{"formula": "tetragonal ScVAu₄", "sg": "P4/mmm, no. 123", "case": "Zn-on-Au substitution (next to 5 Au, 4 Sc and 1 V), 1 in 16", "xc": "PBEsol", "substitutional energy [eV]": 0.6}
{"formula": "Ta3Ni", "sg": "Pm-3n", "case": "Hf substituting for Ta, 1 in 24", "xc": "r2SCAN", "substitutional energy [eV]": 0.0}
{"formula": "orthorhombic CaZr₂TeO₈", "sg": "Cmmm, no. 65", "case": "S-on-O substitution (next to 1 Ca, 1 Te and 1 Zr), 1 in 16", "xc": "r2SCAN", "substitutional energy [eV]": 3.7}
{"formula": "monoclinic In₅AlN₃As₃", "sg": "Cm, no. 8", "case": "Se-on-As substitution (site 2 of 3), 1 in 9", "xc": "PET-OMAD-S (machine-learned potential)", "substitutional energy [eV]": -0.9}